{"formula": "triclinic AlGa₇C₂O₈", "sg": "P1, triclinic", "xc": "DFT-PBEsol", "ΔH_mix relative to Al₄CO₄ (Cmc21) and Ga₄CO₄ (Cmc21) [meV per atom]": 2.914}